Computed values

HfBeBi (space group R-3m); r²SCAN; bulk modulus 41 GPa